Calculated properties

Q: What does the study of adsorption in HSE06 (starting from r²SCAN's structures) give for a (2 1 0)-oriented TiNiGe surface [No. 62]?
A: The ΔE_O* (HSE06) is -0.94 eV, the ΔE_N* (HSE06) is -0.94 eV and the E$_{ads}$(N) − E$_{ads}$(O) (HSE06) is 0.001 eV.

Task: estimate the the study of adsorption in HSE06 (starting from r²SCAN's structures) result for the (100) surface of ScTi2N [Cmmm].
Answer: ΔE_O* (HSE06) -3.296 eV

Task: estimate the the study of adsorption in HSE06 (starting from r²SCAN+rVV10's structures) result for the (001) surface of ScSbS3 [P21/m].
Answer: ΔE_O* (HSE06) 2.16 eV, ΔE_S* (HSE06) 1.03 eV and E$_{ads}$(O) − E$_{ads}$(S) (HSE06) 1.13 eV

Task: estimate the the study of adsorption in HSE06 (starting from r²SCAN's structures) result for the (100) surface of rock-salt VC [Fm-3m].
Answer: ΔE_O* (HSE06) 0.632 eV

Task: estimate the the study of adsorption in HSE06 (starting from r²SCAN+rVV10's structures) result for a (1 0 0)-oriented LaAs$_2$P$_3$ surface [No. 11].
Answer: ΔE_O* (HSE06) -0.13 eV, ΔE_S* (HSE06) -0.52 eV and E$_{ads}$(O) − E$_{ads}$(S) (HSE06) 0.40 eV

Q: What does the study of adsorption in HSE06 (starting from r²SCAN's structures) give for a (01$\bar{1}$8)-oriented Zr$_4$CN$_3$ surface [No. 166]?
A: The ΔE_O* (HSE06) is -0.708 eV.

Q: What does the study of adsorption in HSE06 (starting from r²SCAN+rVV10's structures) give for the (100) surface of Ag2ZnSnTe4 [I-4]?
A: The ΔE_O* (HSE06) is 1.46 eV, the ΔE_S* (HSE06) is -0.33 eV and the E$_{ads}$(O) − E$_{ads}$(S) (HSE06) is 1.79 eV.

Q: What does the study of adsorption in HSE06 (starting from r²SCAN's structures) give for the (01-18) surface of Sc3Rh4Ga [R-3m]?
A: The ΔE_O* (HSE06) is -1.838 eV.

Q: What does the study of adsorption in HSE06 (starting from r²SCAN's structures) give for a (0 1 0)-oriented BaSiN$_2$ surface [No. 64]?
A: The ΔE_O* (HSE06) is 1.30 eV, the ΔE_S* (HSE06) is -0.60 eV and the E$_{ads}$(O) − E$_{ads}$(S) (HSE06) is 1.90 eV.

Task: estimate the the study of adsorption in HSE06 (starting from r²SCAN's structures) result for a (2 0 $\bar{1}$)-oriented AgAuSe surface [No. 12].
Answer: ΔE_O* (HSE06) 2.71 eV, ΔE_S* (HSE06) 1.05 eV and E$_{ads}$(O) − E$_{ads}$(S) (HSE06) 1.65 eV

Task: estimate the the study of adsorption in HSE06 (starting from r²SCAN's structures) result for the (0001) surface of CaBi2Se4 [R-3m].
Answer: ΔE_O* (HSE06) 2.54 eV, ΔE_S* (HSE06) 1.27 eV and E$_{ads}$(O) − E$_{ads}$(S) (HSE06) 1.27 eV

Q: What does the study of adsorption in HSE06 (starting from r²SCAN's structures) give for a (0 1 0)-oriented BeSiAsP surface [No. 9]?
A: The ΔE_O* (HSE06) is 0.20 eV, the ΔE_S* (HSE06) is -0.13 eV and the E$_{ads}$(O) − E$_{ads}$(S) (HSE06) is 0.34 eV.

Q: What does the study of adsorption in HSE06 (starting from r²SCAN+rVV10's structures) give for a (1 0 2)-oriented MgBeTe$_2$ surface [No. 122]?
A: The ΔE_O* (HSE06) is 0.64 eV, the ΔE_S* (HSE06) is 0.22 eV and the E$_{ads}$(O) − E$_{ads}$(S) (HSE06) is 0.42 eV.

Task: estimate the the study of adsorption in HSE06 (starting from r²SCAN's structures) result for a (1 1 0)-oriented half-Heusler HfIrSb surface [No. 216].
Answer: ΔE_O* (HSE06) -0.99 eV, ΔE_C* (HSE06) 3.48 eV and E$_{ads}$(C) − E$_{ads}$(O) (HSE06) 4.475 eV

Task: estimate the the study of adsorption in HSE06 (starting from r²SCAN's structures) result for a (2 1 0)-oriented HfRhGa surface [No. 62].
Answer: ΔE_O* (HSE06) -1.662 eV

Q: What does the study of adsorption in HSE06 (starting from r²SCAN's structures) give for a (10$\bar{1}$2)-oriented BaAgP surface [No. 194]?
A: The ΔE_O* (HSE06) is -0.25 eV, the ΔE_S* (HSE06) is -1.17 eV and the E$_{ads}$(O) − E$_{ads}$(S) (HSE06) is 0.92 eV.